First-principles data

| formula | space group | case | theory | calculated band gap [eV] |
|---|---|---|---|---|
| CaMnFeGe<sub>2</sub> | I-4m2 | (100)-oriented surface, 7.7 Å film | hybrid DFT (HSE06) | 0.0 |